We ran WC on CoPt₇ in Fm3̄m (remark: doubtful: it includes the strain energy of another functional's geometry) and found that its enthalpy of mixing ΔH_mix with respect to pure Fm3̄m cobalt and Fm3̄m platinum is -23.95 meV atom⁻¹.